{"compound": "amorphous indium gallium zinc oxide with an atomic ratio of In:Ga:Zn = 2:3:1", "system": "O atom (neighbours Ga at 1.79 Å (which has 4 O), In at 2.08 Å (5 O), In at 2.11 Å (6 O)), pristine, quenched model 8, 1 eV broadening, energies calibrated against the measured ZnO peak", "method": "r2SCAN with a full core hole", "remark": "such values missed their lab check; a learned potential made the glass", "onset of the O K-edge absorption (where the cross-section reaches 0.25 Mb) [eV]": 532.04, "centroid of the O K-edge absorption (over 528 to 548 eV) [eV]": 538.47, "peak energy of the O K-edge absorption (1st of 3 peaks) [eV]": 534.2, "peak energy of the O K-edge absorption (2nd of 3 peaks) [eV]": 537.6, "peak energy of the O K-edge absorption (3rd of 3 peaks) [eV]": 541.7}
{"compound": "amorphous indium gallium zinc oxide with an atomic ratio of In:Ga:Zn = 2:1:1", "system": "O atom (neighbours Ga at 1.89 Å (which has 5 O), Zn at 2.10 Å (5 O), In at 2.16 Å (5 O), In at 2.37 Å (6 O)), pristine, quenched model 5, 1 eV broadening, energies calibrated against the measured ZnO peak", "method": "LAK with a full core hole on r2SCAN geometries", "remark": "such values missed their lab check; a learned potential made the glass", "onset of the O K-edge absorption (where the cross-section reaches 0.25 Mb) [eV]": 531.68, "centroid of the O K-edge absorption (over 528 to 548 eV) [eV]": 538.56, "peak energy of the O K-edge absorption (1st of 3 peaks) [eV]": 534.0, "peak energy of the O K-edge absorption (2nd of 3 peaks) [eV]": 536.8, "peak energy of the O K-edge absorption (3rd of 3 peaks) [eV]": 540.4}
{"compound": "low-density a-InGaZnO4 model with ρ = 4.75 g·cm⁻³", "system": "O atom (neighbours Ga at 1.88 Å (which has 4 O), In at 2.04 Å (4 O), In at 2.19 Å (4 O); 3.09 Å from the defect) at an O vacancy (charge +2; the missing O was bonded to 1 In, 1 Ga and 1 Zn; nearest metals In at 2.4 Å, Zn at 2.5 Å, Ga at 3.0 Å, Ga at 3.4 Å and Zn at 3.8 Å), broadening width 1 eV, energies corrected to reproduce the experimental peak in ZnO", "method": "LAK with a full core hole on r2SCAN geometries", "remark": "such values missed their lab check; a learned potential made the glass; includes a lasting rearrangement of the glass", "onset of the O K-edge absorption (where the cross-section reaches 0.25 Mb) [eV]": 530.77, "centroid of the O K-edge absorption (over 528 to 548 eV) [eV]": 538.08, "peak energy of the O K-edge absorption (1st of 2 peaks) [eV]": 534.1, "peak energy of the O K-edge absorption (2nd of 2 peaks) [eV]": 540.5}
{"compound": "amorphous Ga-Zn mixed oxide with a molar Ga-to-Zn ratio of 5:1", "system": "O atom (neighbours Ga at 1.81 Å (which has 4 O), Ga at 1.91 Å (3 O), Zn at 1.94 Å (4 O); 3.16 Å from the defect) at an O vacancy (charge 0; the missing O was bonded to 3 Ga; nearest metals Ga at 1.6 Å, Ga at 1.6 Å, Ga at 2.9 Å, Zn at 3.7 Å and Ga at 3.7 Å), broadening width 1 eV, energies corrected to reproduce the experimental peak in ZnO", "method": "r2SCAN with half a core hole", "remark": "such values missed their lab check; a learned potential made the glass", "onset of the O K-edge absorption (where the cross-section reaches 0.25 Mb) [eV]": 532.44, "centroid of the O K-edge absorption (over 528 to 548 eV) [eV]": 539.18, "peak energy of the O K-edge absorption (1st of 2 peaks) [eV]": 535.5, "peak energy of the O K-edge absorption (2nd of 2 peaks) [eV]": 538.6}
{"compound": "amorphous In-Ga mixed oxide with a molar In-to-Ga ratio of 1:5", "system": "O atom (neighbours Ga at 1.86 Å (which has 4 O), Ga at 1.87 Å (5 O), In at 2.05 Å (5 O); 3.35 Å from the defect) at an O vacancy (charge 0; the missing O was bonded to 1 In and 2 Ga; nearest metals Ga at 1.3 Å, Ga at 1.4 Å, In at 2.6 Å, Ga at 3.3 Å and In at 3.7 Å), broadening width 1 eV, energies corrected to reproduce the experimental peak in ZnO", "method": "r2SCAN with a full core hole", "remark": "such values missed their lab check; a learned potential made the glass", "onset of the O K-edge absorption (where the cross-section reaches 0.25 Mb) [eV]": 532.45, "centroid of the O K-edge absorption (over 528 to 548 eV) [eV]": 538.84, "peak energy of the O K-edge absorption (1st of 2 peaks) [eV]": 534.2, "peak energy of the O K-edge absorption (2nd of 2 peaks) [eV]": 537.9}
{"compound": "amorphous In-Ga-Zn oxide (In:Ga:Zn = 3:2:1)", "system": "O atom (neighbours Ga at 1.84 Å (which has 4 O), Zn at 2.11 Å (5 O), In at 2.18 Å (6 O), In at 2.20 Å (6 O)), defect-free, quenched sample 5, 1 eV broadening, energy scale calibrated to ZnO's measured peak", "method": "LAK with a full core hole on r2SCAN geometries", "remark": "such values missed their lab check; a learned potential made the glass", "onset of the O K-edge absorption (where the cross-section reaches 0.25 Mb) [eV]": 532.23, "centroid of the O K-edge absorption (over 528 to 548 eV) [eV]": 538.43, "peak energy of the O K-edge absorption (1st of 2 peaks) [eV]": 536.6, "peak energy of the O K-edge absorption (2nd of 2 peaks) [eV]": 541.6}
{"compound": "amorphous In-Ga mixed oxide with a molar In-to-Ga ratio of 1:2", "system": "O atom (neighbours Ga at 1.82 Å (which has 4 O), Ga at 1.91 Å (5 O), In at 2.12 Å (6 O)), pristine, quenched model 6, 1 eV broadening, energies calibrated against the measured ZnO peak", "method": "r2SCAN with a full core hole", "remark": "such values missed their lab check; a learned potential made the glass", "onset of the O K-edge absorption (where the cross-section reaches 0.25 Mb) [eV]": 532.15, "centroid of the O K-edge absorption (over 528 to 548 eV) [eV]": 539.10, "peak energy of the O K-edge absorption (1st of 3 peaks) [eV]": 534.4, "peak energy of the O K-edge absorption (2nd of 3 peaks) [eV]": 538.5, "peak energy of the O K-edge absorption (3rd of 3 peaks) [eV]": 544.8}
{"compound": "amorphous indium gallium zinc oxide with an atomic ratio of In:Ga:Zn = 1:4:1", "system": "O atom (neighbours Ga at 1.87 Å (which has 4 O), Ga at 1.90 Å (5 O), Zn at 2.00 Å (4 O)), pristine, quenched model 4, 1 eV broadening, energies calibrated against the measured ZnO peak", "method": "LAK with a full core hole on r2SCAN geometries", "remark": "such values missed their lab check; a learned potential made the glass", "onset of the O K-edge absorption (where the cross-section reaches 0.25 Mb) [eV]": 532.70, "centroid of the O K-edge absorption (over 528 to 548 eV) [eV]": 538.62, "peak energy of the O K-edge absorption (1st of 3 peaks) [eV]": 534.2, "peak energy of the O K-edge absorption (2nd of 3 peaks) [eV]": 538.6, "peak energy of the O K-edge absorption (3rd of 3 peaks) [eV]": 545.3}
{"compound": "amorphous Ga-Zn mixed oxide with a molar Ga-to-Zn ratio of 2:1", "system": "O atom (neighbours Ga at 1.87 Å (which has 5 O), Zn at 1.89 Å (4 O), Zn at 1.91 Å (4 O)), pristine, quenched model 5, 1 eV broadening, energies calibrated against the measured ZnO peak", "method": "r2SCAN with a full core hole", "remark": "such values missed their lab check; a learned potential made the glass", "onset of the O K-edge absorption (where the cross-section reaches 0.25 Mb) [eV]": 532.18, "centroid of the O K-edge absorption (over 528 to 548 eV) [eV]": 538.81, "peak energy of the O K-edge absorption (1st of 5 peaks) [eV]": 534.1, "peak energy of the O K-edge absorption (2nd of 5 peaks) [eV]": 537.3, "peak energy of the O K-edge absorption (3rd of 5 peaks) [eV]": 542.7, "peak energy of the O K-edge absorption (4th of 5 peaks) [eV]": 545.0}
{"compound": "amorphous In-Zn oxide (In:Zn = 5:1)", "system": "O atom (neighbours In at 2.10 Å (which has 5 O), In at 2.12 Å (5 O), In at 2.18 Å (6 O), In at 2.54 Å (6 O)), defect-free, quenched sample 4, 1 eV broadening, energy scale calibrated to ZnO's measured peak", "method": "LAK with a full core hole on r2SCAN geometries", "remark": "such values missed their lab check; a learned potential made the glass", "onset of the O K-edge absorption (where the cross-section reaches 0.25 Mb) [eV]": 531.30, "centroid of the O K-edge absorption (over 528 to 548 eV) [eV]": 538.25, "peak energy of the O K-edge absorption (1st of 3 peaks) [eV]": 533.2, "peak energy of the O K-edge absorption (2nd of 3 peaks) [eV]": 537.2, "peak energy of the O K-edge absorption (3rd of 3 peaks) [eV]": 539.1}